First-principles data

Compound	System	Method	Remark	Impurity segregation energy with respect to a substitutional lattice site in bulk IrAl (negative if bound) [eV]
Ru substituting for Al at the Σ3 (111)[1-10] symmetric tilt grain boundary in CsCl-type IrAl	substituting on the most compressed Al site, one solute atom per 0.62 nm²	DFT (r2SCAN)	not checked against measurements; the solute relaxes over 1 Å off that site	-1.49